RbK4CuO2S in P4/mmm was studied in DFT-HSE06, where its lowest optical-branch frequency at the BZ center (negative for an imaginary mode) equals 51.19 1/cm. Within DFT-HSE06, LaBiGa₂O₆ in R3, No. 146 is found to have a calculated band gap of 4.44 eV. TaNbCo6Al4 in I4/mmm was studied in PET-OMat-S (machine-learned potential), where its B0 equals 186 GPa. Within PET-OMAD-S (machine-learned potential), Cu₂SiS₃ in Cmc2₁, No. 36 is found to have an average volume per atom of 17.0 A^3/atom. ordered Y₃Sn₀.₅Ge₀.₅C in Fm3̄m, No. 225 was studied in GAM (remark: without LO-TO splitting), where its ω_max(Γ) equals 435 1/cm. Within r²SCAN+rVV10, TaNi₅ in Cmmm, No. 65 is found to have a density of states within about 0.2 eV of the Fermi energy of 0.785 states/eV per atom. Within Stillinger-Weber (force field), Zn3CdSSe2Te in P1 (-0.8% uniaxial strain along [001]) is found to have a strain energy of 0.416 meV atom⁻¹ and a uniaxial stress σ (positive in tension) of -0.680 GPa. YPd₂Cd in P6₃/mmc, No. 194 (under an applied pressure of 9 GPa) was studied in LDA+SOC, where its density of states within about 0.2 eV of the Fermi energy equals 0.477 states/eV per atom. Within DFT-r2SCAN, CdZn3Te4 in P3m1 is found to have a theoretical density of 5.634 g cm⁻³, a mean distance to the closest neighbouring atom of 2.670 Å, a length of lattice vector a of 4.386 Å, a lattice parameter c of 14.49 Å and a mean distance between the tellurium site and the 4 closest atoms of 2.698 Å. CsKPdC₂ in P3m1, No. 156 was studied in DSH, where its calculated lowest direct bandgap equals 3.410 eV. Hf₄AuZn in Cmmm, No. 65 was studied in HISS, where its calculated band gap equals 0.00 eV. Within DFT (LDA), K₂NbSbO₆ in Fm3̄m, No. 225 (using the K₂NbBiO₆ cell parameters) is found to have a calculated lowest direct bandgap of 1.574 eV. ZnSiBi₂ in I4̄2d, No. 122 was studied in DFT-r2SCAN, where its average volume per atom equals 30.6 A^3/atom. Within HSE06+D3, antimonselite (antimony triselenide) (uniaxial strain ∥ [001]: +1%) is found to have a lowest optical-branch frequency at the BZ center (negative for an imaginary mode) of 15.47 1/cm. Rh in Im-3m was studied in DFT (LDA), where its net magnetic moment μ equals 0.00 μ_B/atom. Within DFT-HSE06, B4AlSb3As2 in Imm2 (+1.5% uniaxial strain along [001]) is found to have a calculated band gap of 0.00 eV. SrCdAsI in R3̄m, No. 166 (under biaxial strain of -2% in the (0001) plane) was studied in r²SCAN+D3(BJ), where its length of lattice vector a equals 4.418 Å, its lattice parameter c equals 44.60 Å, its theoretical density equals 5.311 g cm⁻³, its mean distance to the closest neighbouring atom equals 2.946 Å, its minimum distance from Cd to its nearest neighbors equals 2.700 Å and its largest Cd–ligand distance in the first coordination shell equals 2.828 Å. Within DFT-HSE06, C15 ZrCr2 in Fd-3m is found to have a density of states within about 0.4 eV of the Fermi energy of 0.523 states/eV per atom. Within DFT-r2SCAN, Na₂HgSe₂ in I4/mmm, No. 139 (under biaxial strain of -1.6% in the (001) plane) is found to have a strain energy of 2.575 meV atom⁻¹ and a mean in-plane stress σ∥ (positive = tensile) of -0.913 GPa. Ge₇C₃ in Imm2, No. 44 was studied in PET-OMat-S (machine-learned potential), where its lowest optical-branch frequency at the BZ center (negative for an imaginary mode) equals 59.69 1/cm. Within AM05, ScAuO₂ in P6₃/mmc, No. 194 (under biaxial strain of +1% in the (0001) plane) is found to have a reciprocal of the direction-averaged inverse hole effective mass of 0.658 m_0. Pd₂AuAl in P4/mmm, No. 123 was studied in PET-OMat-S (machine-learned potential), where its VRH shear modulus G equals 46.46 GPa, its E_VRH equals 126.0 GPa, its single-crystal elastic constant C11 equals 191.9 GPa, its single-crystal elastic constant C12 equals 115.1 GPa, its single-crystal elastic constant C13 equals 126.6 GPa and its single-crystal elastic constant C33 equals 192.3 GPa. TaAgNiCu in I-4m2 was studied in r²SCAN+rVV10, where its average volume per atom equals 14.0 A^3/atom. orthorhombic bismuth metasilicate in Cmc2₁, No. 36 (+1.2% [001]/[010] shear strain) was studied in DFT-PBEsol, where its strain energy equals 0.319 meV atom⁻¹ and its stress in shear equals 0.616 GPa.